Computed values

Compound & Space group & Functional & Result & observed \\
\hline
monoclinic MoO4Zn & P2_1/c & r2SCAN & electron mass parallel to the b-axis 1.3 m_e; electron effective mass along a direction 5° from [001] 2.7 m_e; electron mass in a direction 5° away from the perpendicular to the b–c plane 12 m_e & - \\
monoclinic H4I3P2 & C2/c & r²SCAN+rVV10 & real part ε1 of the complex permittivity for 633 nm light -1.2; dielectric loss factor ε″ at 633 nm wavelength 0.59 & - \\
orthorhombic B2MoTi & Pmc2_1 & r2SCAN & formation energy -0.85 eV atom⁻¹ & - \\
monoclinic CrF2 & P2_1/c & r²SCAN+U & rigidity modulus 21.4 GPa; Young's modulus (Y) 57.9 GPa; negative ratio of transverse to axial strain 0.35; calculated density 3.81 g cm⁻³; bulk modulus under hydrostatic loading 63.8 GPa; universal anisotropy index A^U 5.5 & density = 3.79 g/cm³ (monoclinic) \\
CaBiGaB2O7 & Cmm2 & r2SCAN & ΔE(VB1–VB2) 0.11 eV & - \\
tetragonal LaScY & P4/nmm & r2SCAN & magnetization M 0.00 μ_B/atom & - \\
monoclinic B2CrO4 & C2/c & HSE06 & max. abs. magnetic moment per Cr atom (within atomic spheres) 3.16 μ_B & - \\
tetragonal Br6CuIK2 & I4/mmm & HSE06 & calculated Eg (direct) 0.67 eV; calculated E_gap with SO coupling 0.42 eV; calculated spin-orbit-corrected direct band-gap energy 0.53 eV & - \\